DFT results

F at the coincidence interface of Mo(110) with N-terminated TiN(111), one solute atom per 0.98 nm², matched at 14:13 surface cells, rotated by 0.8°, TiN strained by 0.2% and -2.7% by r2SCAN (remark: this method missed its lab check; an idealized interface, with no sites tried inside the TiN; the fracture surfaces are metastable) => free-surface minus interface segregation energy per solute atom (Rice-Wang, negative = embrittling), with the solute on the TiN fracture surface -2.68 eV, segregation-induced change in W$_{sep}$ per unit area (solute staying on the TiN fracture surface) -0.44 J/m2
Pb at the Σ7 (321)[-111] symmetric tilt grain boundary in fcc Au, one solute atom per 0.95 nm² by PBEsol (remark: only its sign in r2SCAN was checked against measurements) => Rice-Wang embrittlement energy per solute atom, signed negative for embrittlers and positive for cohesion enhancers, solute not redistributed after cleavage -0.63 eV
P_Ru at the Σ5 (210)[001] STGB of CsCl-type RuAl, one solute per 1.19 nm² of boundary area by PBEsol (remark: not checked against measurements) => solute-induced change in the work of separation per solute atom in the Rice-Wang model, lowest-energy site on either fracture surface (negative = embrittling) -1.17 eV
silicon substituting for copper at the metastable Σ5 (310)[001] symmetric tilt GB in θ-CuAl$_{2}$, one solute per 0.91 nm² of boundary area by RPBE (remark: not checked against measurements) => solute-induced change in the work of separation per solute atom in the Rice-Wang model, lowest-energy site on either fracture surface (negative = embrittling) -0.62 eV
Zr-doped Cu(111)/bcc Ta(110) coincidence interface, 1 solute per 0.78 nm², 14:10 surface unit cell match, twist angle 10.2°, Ta strain 3.1% and -2.7% by PBEsol (remark: the same calculation in r2SCAN missed its lab check; an idealized interface, with no sites tried inside the Ta; the conductor would break within itself first) => ΔW$_{sep}$ per solute atom (Rice-Wang), solute on the Ta fracture surface, negative for embrittlement 0.77 eV
Cl substituting for Mo at the coincidence interface of tetragonal MoSi2(110) with β-Si3N4(0001), Γ = 1/0.53 atoms/nm², 3:1 interface supercell, twisted by 29.9°, Si$_{3}$N$_{4}$ lattice strained 3.1% and 2.8% by RPBE (remark: the same calculation in r2SCAN missed its lab check; an idealized interface, with no sites tried inside the Si3N4; the fracture surfaces are metastable) => free-surface minus interface segregation energy per solute atom (Rice-Wang, negative = embrittling), with the solute on the MoSi$_{2}$ fracture surface -1.17 eV
O solute at the Σ5(210)[001] STGB in fcc Ir, one solute per 0.83 nm² of boundary area by PBEsol (remark: only its sign in r2SCAN was checked against measurements; a lower, rearranged form isn't counted; the fracture surfaces are metastable) => Rice-Wang embrittlement energy per solute atom, signed negative for embrittlers and positive for cohesion enhancers, solute not redistributed after cleavage -2.79 eV
F at the Ru(0001)/TiN(111) coincidence interface with Ti-terminated TiN, Γ = 1/1.01 atoms/nm², 16:13 interface supercell, twisted by 13.9°, TiN lattice strained 0.3% and 0.3% by r2SCAN (remark: this method missed its lab check; an idealized interface, with no sites tried inside the TiN; the conductor would break within itself first) => ΔW$_{sep}$ per solute atom (Rice-Wang), solute on the Ru fracture surface, negative for embrittlement -1.48 eV, areal change in interface separation energy caused by the solute, solute left on the Ru surface -0.23 J/m2
C at the fcc Cu Σ13 (510)[001] symmetric tilt boundary, one solute per 0.98 nm² of boundary area by r2SCAN (remark: only its sign was checked against measurements) => solute-induced change in the work of separation per solute atom in the Rice-Wang model, lowest-energy site on either fracture surface (negative = embrittling) -0.12 eV, areal change in separation energy caused by the solute, for the most favorable site on either fracture surface -0.02 J/m2
nickel at the Σ9 (114)[1$\bar{1}$0] symmetric tilt grain boundary in bcc tungsten, one solute per 0.85 nm² of boundary area by PBEsol (remark: only its sign in r2SCAN was checked against measurements) => Rice-Wang embrittlement energy per solute atom, signed negative for embrittlers and positive for cohesion enhancers, solute not redistributed after cleavage -0.45 eV
S substituting for Ti at the coincidence interface of C54 TiSi2(001) with Ru(0001), solute areal density 1/(0.79 nm²), lattice-matched with 1:3 surface cells at a relative rotation of 29.9°, Ru lattice strained 2% and 1.4%, lattice parameters ordered a < b < c by r2SCAN (remark: this method missed its lab check; an idealized interface, with no sites tried inside the Ru; the conductor would break within itself first) => ΔW$_{sep}$ per solute atom (Rice-Wang), solute on the Ru fracture surface, negative for embrittlement -4.43 eV, areal change in interface separation energy caused by the solute, solute left on the Ru surface -0.90 J/m2
interstitial C atom at the commensurate interface between the Si-terminated (111) surfaces of CoSi$_{2}$ and 3C-SiC, Γ = 1/1.10 atoms/nm², 9:13 interface supercell, twisted by 13.9°, SiC lattice strained 1.5% and 1.5% by r2SCAN (remark: this method missed its lab check; an idealized interface, with no sites tried inside the SiC; includes a transfer of charge that parted faces wouldn't have) => free-surface minus interface segregation energy per solute atom (Rice-Wang, negative = embrittling), with the solute on the SiC fracture surface 0.33 eV, segregation-induced change in W$_{sep}$ per unit area (solute staying on the SiC fracture surface) 0.05 J/m2
Cl at the symmetric [1$\bar{1}$00] tilt grain boundary with (11$\bar{2}$2) boundary plane in hcp Ru, one solute per 0.95 nm² of boundary area by PBEsol (remark: only its sign in r2SCAN was checked against measurements) => Rice-Wang embrittlement energy per solute atom, signed negative for embrittlers and positive for cohesion enhancers, solute not redistributed after cleavage -4.53 eV
C at the coincidence interface of Cu(111) with Al-terminated wurtzite AlN(0001), one solute atom per 0.72 nm², matched at 13:9 surface cells, rotated by 13.9°, AlN strained by -2.2% and -2.2% by PBEsol (remark: the same calculation in r2SCAN missed its lab check; an idealized interface, with no sites tried inside the AlN; the conductor would break within itself first; includes a transfer of charge that parted faces wouldn't have) => free-surface minus interface segregation energy per solute atom (Rice-Wang, negative = embrittling), with the solute on the AlN fracture surface -1.08 eV
Mn_Rh at the Σ5 (310)[001] STGB of CsCl-type RhAl, one solute per 0.84 nm² of boundary area by RPBE (remark: not checked against measurements) => solute-induced change in the work of separation per solute atom in the Rice-Wang model, lowest-energy site on either fracture surface (negative = embrittling) -0.89 eV
Ru substituting for Mo at the (112)[1-10] symmetric tilt grain boundary in C11b MoSi2, one solute atom per 0.82 nm² by RPBE (remark: not checked against measurements) => solute-induced change in the work of separation per solute atom in the Rice-Wang model, lowest-energy site on either fracture surface (negative = embrittling) -0.91 eV